kesterite Ag2ZnSiS4, +1.6% uniaxial strain along [110], other dimensions held / SCAN+rVV10 / theoretical minimum direct band gap 2.095 eV; vs measured: unstrained Ag2ZnSiS4 (monoclinic, Pc): band gap = 3.28 eV (direct)
ZrSn2O6 in P-31m / DFT-HSE06 / theoretical minimum direct band gap 5.032 eV
HfSSe in P3m1, -0.8% biaxial strain in the (0001) plane / PBE0-1/3 / theoretical minimum direct band gap 2.976 eV
SiGe3 in R-3m / SOGGA / theoretical minimum direct band gap 0.471 eV